{"formula": "the reaction MoO2I2(g) + CH3OH(g) → Mo(s) + HCHO(g) + O2(g) + 2 HI(g)", "xc": "optB88-vdW//rev-vdW-DF2", "remark": "this method missed its lab check, putting depositions too far uphill", "electronic energy of reaction [eV]": 6.79, "reaction Gibbs energy at 200 °C with all gaseous species at partial pressures of 1 bar [eV]": 5.22, "reaction Gibbs energy at 300 °C with all gaseous species at partial pressures of 1 bar [eV]": 4.97, "reaction Gibbs energy at 400 °C with all gaseous species at partial pressures of 1 bar [eV]": 4.71}
{"formula": "reaction Ru(PhEt)(chd)(g) + 14 O2(g) → Ru(s) + 14 CO2(g) + 9 H2(g)", "case": "PhEt: ethylbenzene, chd: 1,3-cyclohexadiene", "xc": "RPBE//rev-vdW-DF2", "remark": "this method missed its lab check, putting depositions too far uphill", "electronic energy of reaction [eV]": -54.71, "reaction Gibbs energy at 200 °C with all gaseous species at partial pressures of 1 bar [eV]": -60.34, "reaction Gibbs energy at 300 °C with all gaseous species at partial pressures of 1 bar [eV]": -61.26, "reaction Gibbs energy at 400 °C with all gaseous species at partial pressures of 1 bar [eV]": -62.20}